the gas-phase ion-pair formation e⁻ + TeMe(SMe) → TeMe⁺ + SMe⁻ + e⁻; CCSD(T)//ωB97X-D3(BJ) (remark: not checked against measurements); thermochemical onset at 0 K 8.65 eV
DEA reaction of an isolated Ir(PH3) molecule yielding Ir⁻ and neutral PH3; ωB97M-V//ωB97X-D3(BJ) (remark: not checked against measurements); thermochemical onset at 0 K 0.56 eV
the gas-phase ion-pair formation e⁻ + RuF3(NH2) → RuF2(NH2)⁺ + F⁻ + e⁻; B2GP-PLYP-D3(BJ)//ωB97X-D3(BJ) (remark: not checked against measurements; a ground state's spin is unsure; spin-contaminated); thermochemical onset at 0 K 9.15 eV
the gas-phase dissociative electron attachment e⁻ + SiH2(NHMe2) → SiH2⁻ + HNMe2; CCSD(T)//ωB97X-D3(BJ) (remark: not checked against measurements); thermochemical onset at 0 K 0.35 eV
appearance of I⁺ from gaseous SiFCl2I under electron impact (co-products: SiFCl2 + 2 e⁻); PBE0-D3(BJ)//ωB97X-D3(BJ) (remark: not checked against measurements); thermochemical onset at 0 K 13.52 eV
gas-phase DI channel e⁻ + WSF → 2e⁻ + WS⁺ + F; B2GP-PLYP-D3(BJ)//ωB97X-D3(BJ) (remark: not checked against measurements; spin-contaminated); thermochemical onset at 0 K 13.47 eV
gas-phase ion-pair formation e⁻ + ZrCl(NMe2)2 → Zr(NMe2)2⁺ + Cl⁻ + e⁻; B2GP-PLYP-D3(BJ)//ωB97X-D3(BJ) (remark: not checked against measurements); thermochemical onset at 0 K 7.37 eV
gas-phase dissociative ionization e⁻ + BMe2 → BMe⁺ + CH3 + 2 e⁻; B2GP-PLYP-D3(BJ)//ωB97X-D3(BJ) (remark: not checked against measurements); thermochemical onset at 0 K 11.84 eV
the gas-phase dissociative ionization e⁻ + TeCl(NCO) → TeCl + NCO⁺ + 2 e⁻; B2GP-PLYP-D3(BJ)//ωB97X-D3(BJ) (remark: not checked against measurements); thermochemical onset at 0 K 14.28 eV
the gas-phase dissociative electron attachment e⁻ + W(tBu)F5 → W(tBu)F4⁻ + F; ωB97M-V//ωB97X-D3(BJ) (remark: not checked against measurements); thermochemical onset at 0 K 2.16 eV
dissociative electron attachment to gas-phase AlF2I yielding AlFI⁻ + F; CCSD(T)//ωB97X-D3(BJ) (remark: not checked against measurements); thermochemical onset at 0 K 4.18 eV
dissociative electron attachment to gas-phase Ru(C2H4)(CO)3 producing Ru(CO)3⁻ and C2H4; PBE0-D3(BJ)//ωB97X-D3(BJ) (remark: not checked against measurements); thermochemical onset at 0 K -0.25 eV
the gas-phase dissociative electron attachment e⁻ + SiH3(OCH2CF3) → SiH3⁻ + OCH2CF3; ωB97M-V//ωB97X-D3(BJ) (remark: not checked against measurements); thermochemical onset at 0 K 3.31 eV
appearance of F⁺ from gaseous SbF2Cl under electron impact (co-products: SbFCl + 2 e⁻); B2GP-PLYP-D3(BJ)//ωB97X-D3(BJ) (remark: not checked against measurements); thermochemical onset at 0 K 22.13 eV
the gas-phase dissociative electron attachment e⁻ + LaI3 → LaI2⁻ + I; PBE0-D3(BJ)//ωB97X-D3(BJ) (remark: not checked against measurements); thermochemical onset at 0 K 2.43 eV
gas-phase dissociative ionization e⁻ + Ti(MeCp)I3 → Ti(MeCp)I2 + I⁺ + 2 e⁻; r2SCAN-D4//ωB97X-D3(BJ) (remark: not checked against measurements; includes a large, rough spin-orbit shift); thermochemical onset at 0 K 12.83 eV